Calculated properties

- monoclinic AlSe (C2/m): r²SCAN+D3(BJ) mass density 3.359 g/cm^3, average distance from each atom to its closest neighbor 2.449 angstrom, lattice parameter a 10.13 angstrom, b 3.751 angstrom, conventional unit cell angle β 105.8 deg, shortest Al–X distance (X any atom) 2.449 angstrom
- orthorhombic Mo$_2$WTiSi$_4$ (Pmm2): r2SCAN mass density 7.527 g/cm^3, average distance from each atom to its closest neighbor 2.534 angstrom, lattice parameter a 3.113 angstrom, b 7.403 angstrom, length of lattice vector c 5.130 angstrom, ⟨d⟩ from the Mo site to its 12 NNs 2.793 angstrom
- barium platinate (BaPtO3) (Cmcm): r2SCAN (remark: doubtful: two programs disagree under PBEsol) mass density 9.172 g/cm^3
- tetragonal TaMoIr$_2$ (I-4m2): r2SCAN mass density 17.88 g/cm^3, average distance from each atom to its closest neighbor 2.762 angstrom, lattice parameter a 3.906 angstrom, length of lattice vector c 8.049 angstrom, ⟨d⟩ from the Mo site to its 12 NNs 2.790 angstrom
- orthorhombic CrNiAuPd (Pmmm): PBEsol mass density 12.49 g/cm^3, average distance from each atom to its closest neighbor 2.658 angstrom, mean bond length at the Au site for 12-fold coordination 2.690 angstrom, mean bond length at the Ni site for 12-fold coordination 2.690 angstrom
- monoclinic Hg$_2$Zn$_2$Se$_3$Te (C2): HSE06 mass density 6.772 g/cm^3, average distance from each atom to its closest neighbor 2.548 angstrom, lattice parameter a 13.39 angstrom, b 6.051 angstrom, length of lattice vector c 6.061 angstrom, conventional unit cell angle β 116.4 deg
- orthorhombic TiVRhPt (Pmmm): r2SCAN mass density 11.50 g/cm^3, average distance from each atom to its closest neighbor 2.705 angstrom, mean bond length at the V site for 12-fold coordination 2.727 angstrom, mean bond length at the Ti site for 12-fold coordination 2.727 angstrom
- orthorhombic MgZnS$_2$ (Pmc2$_1$): r2SCAN mass density 3.031 g/cm^3, average distance from each atom to its closest neighbor 2.363 angstrom, lattice parameter a 3.902 angstrom, b 6.790 angstrom, length of lattice vector c 6.361 angstrom, shortest Zn–X distance (X any atom) 2.334 angstrom
- monoclinic Zn$_7$S$_4$TeSe$_2$ (Cm): HSE06 mass density 4.696 g/cm^3, average distance from each atom to its closest neighbor 2.391 angstrom, lattice parameter a 28.32 angstrom, b 3.967 angstrom, length of lattice vector c 5.595 angstrom, conventional unit cell angle β 101.4 deg
- monoclinic TaNbAs$_2$ (Pc): r2SCAN mass density 10.06 g/cm^3, average distance from each atom to its closest neighbor 2.616 angstrom, lattice parameter a 4.879 angstrom, b 4.879 angstrom, length of lattice vector c 6.359 angstrom, conventional unit cell angle β 112.6 deg
- orthorhombic Pb$_2$Ge$_7$Si (Imm2): r2SCAN mass density 6.129 g/cm^3, average distance from each atom to its closest neighbor 2.506 angstrom, lattice parameter a 4.154 angstrom, b 20.85 angstrom, length of lattice vector c 5.950 angstrom, mean bond length at the Pb site for 4-fold coordination 2.686 angstrom
- tetragonal ZnAs$_2$ (I4$_1$22): r2SCAN mass density 5.549 g/cm^3, average distance from each atom to its closest neighbor 2.473 angstrom, lattice parameter a 7.653 angstrom, length of lattice vector c 4.399 angstrom, ⟨d⟩ from the Zn site to its 4 NNs 2.554 angstrom; vs measured: ZnAs2 (P21/c): density 5.08 g/cm³
- monoclinic InAl$_2$GaO$_6$ (Cm): HSE06 mass density 5.149 g/cm^3, average distance from each atom to its closest neighbor 1.843 angstrom, lattice parameter a 12.35 angstrom, b 3.068 angstrom, length of lattice vector c 5.840 angstrom, conventional unit cell angle β 102.9 deg
- rhombohedral SnSi$_3$ (R3m): r2SCAN mass density 3.578 g/cm^3, average distance from each atom to its closest neighbor 2.431 angstrom, lattice parameter a 4.047 angstrom, length of lattice vector c 39.84 angstrom, ⟨d⟩ from the Sn site to its 4 NNs 2.546 angstrom
- Na2SnTeO6 (R3): r2SCAN mass density 4.956 g/cm^3, average distance from each atom to its closest neighbor 2.026 angstrom, lattice parameter a 5.342 angstrom, length of lattice vector c 15.80 angstrom, ⟨d⟩ from the Na site to its 6 NNs 2.424 angstrom
- rhombohedral NaGaSe$_2$ (R-3m): r2SCAN mass density 4.838 g/cm^3, average distance from each atom to its closest neighbor 2.708 angstrom, lattice parameter a 3.792 angstrom, ⟨d⟩ from the Na site to its 6 NNs 2.978 angstrom
- tetragonal La$_4$SnS$_3$ (I4/mmm): r2SCAN mass density 5.651 g/cm^3, average distance from each atom to its closest neighbor 3.001 angstrom, lattice parameter a 6.103 angstrom, length of lattice vector c 12.16 angstrom, mean bond length at the S site for 6-fold coordination 3.036 angstrom
- Nb8TeS3 (I4mm): r²SCAN+D3(BJ) mass density 7.203 g/cm^3, average distance from each atom to its closest neighbor 2.605 angstrom, lattice parameter a 4.737 angstrom, length of lattice vector c 19.87 angstrom, mean bond length at the Te site for 5-fold coordination 2.911 angstrom, mean bond length at the S site for 5-fold coordination 2.551 angstrom
- tetragonal ReAlPb (P4/nmm): PBEsol mass density 12.38 g/cm^3, average distance from each atom to its closest neighbor 2.720 angstrom, lattice parameter a 3.237 angstrom, length of lattice vector c 10.76 angstrom, ⟨d⟩ from the Pb site to its 10 NNs 3.174 angstrom
- tetragonal Mg$_4$CuAg (P4/mmm): r2SCAN mass density 4.041 g/cm^3, average distance from each atom to its closest neighbor 2.777 angstrom, lattice parameter a 3.257 angstrom, length of lattice vector c 10.41 angstrom, ⟨d⟩ from the Cu site to its 8 NNs 2.731 angstrom
- orthorhombic BaSrPt$_2$O$_6$ (Amm2): r2SCAN mass density 9.014 g/cm^3, average distance from each atom to its closest neighbor 2.145 angstrom, lattice parameter a 7.688 angstrom, b 3.238 angstrom, length of lattice vector c 10.53 angstrom, ⟨d⟩ from the Sr site to its 8 NNs 2.581 angstrom
- rhombohedral AgSnP (R3m): HSE06 mass density 5.213 g/cm^3, average distance from each atom to its closest neighbor 2.459 angstrom, lattice parameter a 3.883 angstrom, length of lattice vector c 18.85 angstrom, ⟨d⟩ from the Sn site to its 4 NNs 2.574 angstrom
- rhombohedral CdAlAsSe (R3m): r2SCAN mass density 4.793 g/cm^3, average distance from each atom to its closest neighbor 2.482 angstrom, lattice parameter a 4.120 angstrom, length of lattice vector c 20.74 angstrom, ⟨d⟩ from the Cd site to its 4 NNs 2.638 angstrom
- tetragonal AuAg$_2$Zn (P4/mmm): r2SCAN mass density 12.01 g/cm^3, average distance from each atom to its closest neighbor 2.804 angstrom, lattice parameter a 3.966 angstrom, length of lattice vector c 4.202 angstrom, ⟨d⟩ from the Ag site to its 12 NNs 2.861 angstrom
- hexagonal Sc$_3$CoAl$_3$Ga$_2$ (P-62m): r2SCAN mass density 4.503 g/cm^3, average distance from each atom to its closest neighbor 2.604 angstrom, lattice parameter a 6.607 angstrom, length of lattice vector c 4.040 angstrom, ⟨d⟩ from the Ga site to its 9 NNs 2.763 angstrom
- orthorhombic SnGeSe$_4$ (Cmmm): r2SCAN mass density 5.438 g/cm^3, average distance from each atom to its closest neighbor 2.592 angstrom, lattice parameter a 8.938 angstrom, b 8.974 angstrom, length of lattice vector c 3.862 angstrom, ⟨d⟩ from the Se site to its 3 NNs 2.645 angstrom
- hexagonal Y$_3$IrZn$_2$Al$_3$ (P-62m): r2SCAN mass density 6.181 g/cm^3, average distance from each atom to its closest neighbor 2.761 angstrom, lattice parameter a 7.042 angstrom, length of lattice vector c 4.195 angstrom, ⟨d⟩ from the Zn site to its 9 NNs 2.922 angstrom
- InAl3As4 (P-43m), -1.6% uniaxial strain along [001]: r2SCAN mass density 4.286 g/cm^3, average distance from each atom to its closest neighbor 2.482 angstrom, shortest center-to-vertex distance in the Al coordination polyhedron 2.464 angstrom, distance from aluminum to the furthest atom in its first coordination sphere 2.465 angstrom, average lateral strain 0.542 %
- Ta3Nb2Ag (P4/mmm): r2SCAN mass density 12.91 g/cm^3, average distance from each atom to its closest neighbor 2.825 angstrom, lattice parameter a 3.351 angstrom, length of lattice vector c 9.583 angstrom, ⟨d⟩ from the Ag site to its 14 NNs 3.068 angstrom
- Ag2GeO3 (Cc): r2SCAN mass density 6.229 g/cm^3, average distance from each atom to its closest neighbor 1.900 angstrom, lattice parameter a 5.732 angstrom, b 11.56 angstrom, length of lattice vector c 5.590 angstrom, conventional unit cell angle β 104.5 deg
- orthorhombic K$_2$Pt$_3$Te$_4$ (Fmmm): r2SCAN mass density 7.036 g/cm^3, average distance from each atom to its closest neighbor 2.835 angstrom, lattice parameter a 6.614 angstrom, b 12.50 angstrom, length of lattice vector c 13.40 angstrom, ⟨d⟩ from the K site to its 15 NNs 3.895 angstrom
- BaSrZn (P4/mmm): r2SCAN mass density 3.955 g/cm^3, average distance from each atom to its closest neighbor 3.437 angstrom, lattice parameter a 4.057 angstrom, length of lattice vector c 14.82 angstrom, ⟨d⟩ from the Sr site to its 5 NNs 3.472 angstrom